First-principles data

Crystal, Theory, Remark, Electronic dielectric constant, Total static dielectric constant
Ta0.78Si0.22O2.39 glass, r2SCAN+rVV10, a learned potential made the glass, 3.82, 16.4